Computed values

α-cristobalite SiO2(101) with 4.9 single silanols per nm², band of the O-H stretch of OH bonded to Si (one mode per cell) at the reacting site before the step Hf-O-H* + TiCl4 → Hf-O-TiCl3* + HCl (earlier: HfCl4 binds at O-H and loses Cl as HCl, then H2O replaces the grafted group's Cl with OH, releasing HCl (three times)), 1.6 nm² cell by r²SCAN+rVV10 => mean length of the stretching bonds 0.963 Å, Cartesian force constant between the bond's two atoms (along the bond) 49.3 eV/Å²